Simulation summary

crystal & space group & case & functional & remark & result \\
\hline
O loss from IrO(acac)* to give Ir(acac)* and O* on Ir(211) & - & acac: acetylacetonate & RPBE//rev-vdW-DF2 & the barrier may be too low, as DFT didn't follow the whole path & activation barrier from the adsorbed reactant 0.57 eV \\
bare m-ZrO$_2$(-111) surface & - & ordered monolayer of the alcohol C12H26O (R-OH → RO* + H*, R = dodecyl, H* on a surface anion) & r2SCAN+rVV10 on rev-vdW-DF2 geometries & this kind of calculation missed its lab check; at one density or more, protons moved, so the layer isn't quite the equation's product & packing density with the lowest energy per molecule (out of 2.25 and 4.51) 2.25 molecules/nm² \\
wurtzite-type AlN with zinc substituted on 16.7% and silicon on 16.7% of the cation sites & - & stress-free, single Al$_{32}$Zn$_8$Si$_8$N$_{48}$ special quasirandom structure, collective polarization reversal through the hexagonal-BN-like intermediate & DFT (LDA) & the same calculation in r2SCAN+rVV10 missed its lab check; real films switch at far lower fields & intrinsic coercive field from the path's steepest slope (forward) 36.4 MV/cm; intrinsic coercive field from the path's steepest slope (backward) 36.3 MV/cm \\
loss of one H atom from adsorbed Si$_2$H$_6$ to the surface, forming SiH$_3$SiH$_2$* and H*, on Si-terminated TaSi$_2$(10-12) & - & - & RPBE//rev-vdW-DF2 & an adsorbate has partly split; it probably has a faster way to split; the saddle is mainly another motion than the bond's breaking; further bonds break past the saddle & activation barrier from the adsorbed reactant 0.16 eV \\
Ru adatom on free-standing 1L 1H-WS$_2$ with a V_W + 3V_S defect complex of adjacent sites, cut from the upper face & - & - & r2SCAN+rVV10 & this method missed its lab check & binding energy (at its deepest site, against the free atom, positive if bound) 7.46 eV; energy relative to bulk Ru (at its deepest site) -0.78 eV; energy relative to an adatom on the pristine sheet (at its deepest site) -4.93 eV \\
Ge-I & - & nickel interstitial defect (Ni$_{\mathrm{i}}$), neutral point defects, number density 1·10²⁰ cm⁻³ & r2SCAN + T-matrix and Boltzmann transport & this method missed its lab check; rough, as an atom is too loosely held to be harmonic & lattice thermal conductivity at 300 K (free paths limited by boundaries to 20 nm) 6.80 W/(m K); lattice thermal conductivity at 300 K (free paths limited by boundaries to 100 nm) 13.1 W/(m K); lattice thermal conductivity at 300 K (free paths limited by boundaries to 1000 nm) 22.7 W/(m K) \\
a-Al$_2$O$_3$ with a surface OH coverage of 7.2 per nm² & - & reaction O-H* + MoOCl4 → O-MoOCl3* + HCl at a full inhibitor layer of butylphosphonic acid (bound by BuPO3H2 + OH* → PC4H10O3* + H2O; 5.4 per nm²), 1.11 nm² periodic slab model & r2SCAN+rVV10 & not checked against measurements; from a constrained structure, not a true saddle; one patch of a glass that a learned potential made; the reference layer relaxed to a lower form; the slab has a lower form & transition-state energy (relative to the separated reactants) 8.47 eV; activation barrier (from the adsorbed state) 8.96 eV; shift of the transition-state energy by the inhibitor (inhibited less uninhibited surface, each at its best site) 9.74 eV \\
an adatom of W on free-standing monolayer WSe2 (2H) under 2% biaxial tension & - & - & rev-vdW-DF2 & the same atoms are lower as another defect; such values missed their lab check & transition level above valence band (-1/-2) 1.87 eV; transition level below conduction band (-1/-2) -0.51 eV; transition level relative to the vacuum level (-1/-2) -3.53 eV \\
isolated neutral Ge–Rh atom pair & - & lowest electronic state found, head-on collision, vs. center-of-mass energy & scalar-relativistic ωB97M-V & not checked against measurements & distance of closest approach (at 1 eV) 1.701 Å; distance of closest approach (at 3 eV) 1.642 Å; distance of closest approach (at 10 eV) 1.511 Å; distance of closest approach (at 30 eV) 1.331 Å; distance of closest approach (at 100 eV) 1.096 Å; distance of closest approach (at 300 eV) 0.860 Å \\
SiMe2Cl2 adsorbed on hydroxylated monoclinic HfO2(-111), with 2.3 terminal OH and 2.3 bridging OH per nm² & - & coverage 0.76 per nm², reacted: split into SiC2H6Cl (on Hf and O) and Cl (on Hf), 1 Si-Cl bond opened & RPBE-D3//r2SCAN+rVV10 & not checked against measurements; other products may be lower & reactive adsorption energy from the gas (negative if exothermic) -1.77 eV \\
α-cristobalite SiO2(101) with 4.9 F per nm² & - & etch step (*O)SiF3 + H(g) → *OH + SiF3(g) (H• breaking the last Si-O back bond, from the O side; once the site has reacted with 2 HF), 1.63 nm² cell & HSE06-D3(BJ)//r2SCAN+rVV10 & - & lowest unoccupied level of the slab (after the step, with any gaseous product gone, relative to vacuum) -1.95 eV \\
CoSi$_2$ & No. 225 & slip by 1/2[1-10] on the (110) plane, d = 1.88 Å between the atomic planes on either side of the cut & PBEsol on r2SCAN geometries & not checked against measurements & unstable stacking fault energy (also relaxed sideways) 1183 mJ/m² \\
an extra Cu atom in amorphous Y2O3 & - & mean over cells' lowest sites & PBEsol on r2SCAN geometries & not checked against measurements; a learned potential made the glass & transition level above valence band (+2/+1) 0.77 eV \\
interstitial oxygen in amorphous indium gallium zinc oxide (In:Ga:Zn = 3:1:2) & - & local structure when q = 0: peroxide unit, one O bound to Zn/In/In at 2.16/2.21/2.40 Å, the other to In/In at 2.12/2.25 Å & DD-PBE0 & a learned potential made the glass; not checked against measurements, and a related check on crystals missed; a single hole may be bound too weakly; one site in one model; includes a lasting rearrangement of the glass & transition level below conduction band (0/-1) 0.82 eV; transition level below conduction band (-1/-2) 1.62 eV; transition level above valence band (0/-1) 2.20 eV; transition level above valence band (-1/-2) 1.39 eV \\
Mo(110) with one threefold-site O atom per two top-layer Mo atoms (2×1 periodicity) & - & C atom (bonded to 3 H and In; C-In 2.22 Å) of intact adsorbed InMe3, coverage 0.89 × 10¹⁴ cm⁻² & RPBE ΔSCF on r2SCAN+rVV10 geometries & its lab check passed, but had no case like this; at best metastable, as a reacted form is lower & core-level C 1s binding energy (from the Fermi level, calibrated to one measured line) 282.74 eV \\
a-TiO$_2$ with a surface OH coverage of 4.1 per nm² & - & reaction O-H* + HfCp2Me2 → O-Hf(C5H5)2Me* + CH4 (HfCp2Me2 = bis(cyclopentadienyl)dimethylhafnium), 1.46 nm² periodic slab model & optB88-vdW//r2SCAN+rVV10 & r2SCAN+rVV10 missed its lab check on barriers; one patch of a glass that a learned potential made & activation barrier (from the adsorbed state) 0.29 eV; transition-state energy (relative to the separated reactants) -0.96 eV \\